First-principles data

r2SCAN+U predicts that Mn3O7Zn (space group R-3) has a mean Bader charge on zinc atoms of 1.40 e, a mean Bader charge on manganese atoms of 2.00 e and a mean Bader charge on oxygen atoms of -1.06 e.
DFT (r2SCAN) predicts that Co4NiTi5 (space group P4/mmm) has a mean Bader charge on titanium atoms of 1.32 e, a mean Bader charge on cobalt atoms of -1.31 e and a mean Bader charge on nickel atoms of -1.36 e.
DFT (r2SCAN) predicts that Ga3Ir2Y2 (space group C2/m) has a mean Bader charge on yttrium atoms of 1.70 e, a mean Bader charge on iridium atoms of -1.75 e and a mean Bader charge on gallium atoms of 0.04 e.
r2SCAN+U gives F6NiPbTl2 (space group Pmmn) a mean Bader charge on thallium atoms of 0.87 e, a mean Bader charge on lead atoms of 1.59 e, a mean Bader charge on nickel atoms of 1.49 e and a mean Bader charge on fluorine atoms of -0.80 e.
DFT (r2SCAN) gives Ag2InMn2S6 (space group C2/m) a mean Bader charge on silver atoms of 0.55 e, a mean Bader charge on manganese atoms of 1.35 e, a mean Bader charge on indium atoms of 1.42 e and a mean Bader charge on sulfur atoms of -0.87 e.
r2SCAN+rVV10 predicts that C15H13Cl3N3NdO (space group P-1) has a mean Bader charge on nitrogen atoms of -1.34 e, a mean Bader charge on hydrogen atoms of 0.18 e, a mean Bader charge on neodymium atoms of 2.20 e, a mean Bader charge on carbon atoms of 0.20 e, a mean Bader charge on oxygen atoms of -1.25 e and a mean Bader charge on chlorine atoms of -0.76 e.
DFT (r2SCAN) predicts that LaRhSr2 (space group R3m) has a mean Bader charge on strontium atoms of 0.52 e, a mean Bader charge on lanthanum atoms of 0.86 e and a mean Bader charge on rhodium atoms of -1.86 e.
DFT (r2SCAN) gives B2K2La2O7 (space group P21/c) a mean Bader charge on potassium atoms of 0.85 e, a mean Bader charge on lanthanum atoms of 2.19 e, a mean Bader charge on boron atoms of 2.39 e and a mean Bader charge on oxygen atoms of -1.55 e.
r2SCAN+rVV10 gives C10H12BN3O2 (space group Pc) a mean Bader charge on carbon atoms of 0.16 e, a mean Bader charge on hydrogen atoms of 0.18 e, a mean Bader charge on boron atoms of 2.26 e, a mean Bader charge on oxygen atoms of -1.35 e and a mean Bader charge on nitrogen atoms of -1.10 e.
r2SCAN+rVV10 gives AsN2Se2 (space group C2/m) a mean Bader charge on arsenic atoms of 0.66 e, a mean Bader charge on nitrogen atoms of -0.01 e and a mean Bader charge on selenium atoms of -0.32 e.
DFT (r2SCAN) predicts that CNZr6 (space group P-31c) has a mean Bader charge on zirconium atoms of 0.73 e, a mean Bader charge on carbon atoms of -2.35 e and a mean Bader charge on nitrogen atoms of -2.01 e.
DFT (r2SCAN) predicts that IrAgZn6 (space group Pmm2) has a mean Bader charge on iridium atoms of -1.13 e, a mean Bader charge on silver atoms of -0.39 e and a mean Bader charge on zinc atoms of 0.25 e.
DFT (r2SCAN) predicts that Cu5S4Y (space group Immm) has a mean Bader charge on yttrium atoms of 1.93 e, a mean Bader charge on copper atoms of 0.49 e and a mean Bader charge on sulfur atoms of -1.09 e.
DFT (r2SCAN) predicts that Sc2Ni2Sn3 (space group Cmcm) has a mean Bader charge on scandium atoms of 1.50 e, a mean Bader charge on nickel atoms of -0.57 e and a mean Bader charge on tin atoms of -0.61 e.
DFT (r2SCAN) predicts that Pd8P (space group I4/mmm) has a mean Bader charge on palladium atoms of 0.00 e and a mean Bader charge on phosphorus atoms of 0.02 e.
r2SCAN+rVV10 predicts that Sr2ThHfP4 (space group P2/m) has a mean Bader charge on strontium atoms of 1.42 e, a mean Bader charge on thorium atoms of 2.07 e, a mean Bader charge on hafnium atoms of 1.99 e and a mean Bader charge on phosphorus atoms of -1.72 e.